Calculated properties

HfN (hafnium nitride) (Fm-3m, no. 225), freestanding 0.65 nm thick membrane with (111) surface orientation, made, conduction along [1-21] at 300 K, 5 layers of atoms, each face ending in hafnium by PBEsol on rescaled r²SCAN geometries (remark: not checked against measurements) => ballistic conductance per width 8.15 G₀/nm, ballistic conductance per cross-sectional area 0.975 ×10¹⁵ S/m², ratio to the bulk's ballistic conductance per area 0.830, ratio to the bulk's conductivity (at the same constant relaxation time) 0.272, share of the ballistic conductance in the majority spin channel 59 %
Au (Fm-3m), free-standing 0.71 nm thick (111) film, 3 atomic layers, with 6.8 O atoms/nm² adsorbed in an ordered layer on the top face, 300 K, current along [1-21] by r2SCAN meta-GGA (remark: not checked against measurements; partly reconstructed from the ideal cut; the adsorbed layer is unstable against desorbing as molecules) => ballistic conductance per width 4.95 G₀/nm, ballistic conductance per cross-sectional area 0.536 ×10¹⁵ S/m², ratio to the bulk's ballistic conductance per area 0.620, ratio to the bulk's conductivity (at the same constant relaxation time) 0.478, ratio to the clean film's ballistic conductance (along the same crystal direction) 0.597